{"compound": "Ge(100) (bare, buckled dimers, p(2×2)) vs. SiO2 (amorphous, 4.1 OH nm⁻²)", "system": "initial uptake of Si2H6 with no inhibitor, precursor at 10 Pa", "method": "transition-state theory on r²SCAN+rVV10 (no better than guessing on published processes)", "remark": "this method missed its lab check on sticking probabilities; first steps on ideal surfaces, not a film's selectivity; one patch of a glass that a learned potential made; the limits are for a further step that takes 1 s or no time; the slab has a lower form; this approach missed its lab check on selectivity; uptake on bare Ge is rough", "lower limit of log10 of the uptake rate on bare Ge over that on SiO2 (400 °C)": 6.9, "lower limit of log10 of the uptake rate on bare Ge over that on SiO2 (500 °C)": 5.0, "lower limit of log10 of the uptake rate on bare Ge over that on SiO2 (600 °C)": 4.1, "upper limit of log10 of the uptake rate on bare Ge over that on SiO2 (400 °C)": 8.7, "upper limit of log10 of the uptake rate on bare Ge over that on SiO2 (500 °C)": 7.7, "upper limit of log10 of the uptake rate on bare Ge over that on SiO2 (600 °C)": 6.9}